Calculated properties

Compound & Method & Remark & Valence offset (film less substrate) [eV] & Conduction offset (film less substrate) [eV] \\
\hline
I41/a SrWO4(112)/P63mc CdSe(11-20) interface & r2SCAN+rVV10 with HSE06 band edges & - & -2.34 & 2.15 \\
R-3m NaErS2(10-14)/P-4m2 AlGaAs2(100) [zincblende (110)] interface, fit 2 & r2SCAN+rVV10 with HSE06 band edges & 4f levels left out & -1.78 & -0.387 \\